DFT results

Calculations on substitutional defect Ge_Mo in an unsupported 2H-MoS₂ sheet one monolayer thick with r2SCAN+rVV10 (remark: not checked against measurements) yield a formation energy when neutral (from diamond-structure Ge and bcc Mo) of 5.39 eV.

With HSE06 hybrid DFT, we obtain for the N_Se substitution with a neighbouring V_Se on the far side of free-standing 1L 2H-WSe₂ (remark: a lower bound, as the guest's own compounds aren't counted; not checked against measurements) a formation energy when neutral (W-rich, with N from N2 gas) of 1.82 eV and a formation energy when neutral (Se-rich, with N from N2 gas) of 3.76 eV.

Calculations on Se adatom on free-standing monolayer 2H-WS₂ with r2SCAN+rVV10 (remark: not checked against measurements) yield a formation energy when neutral (from solid Se) of 1.34 eV.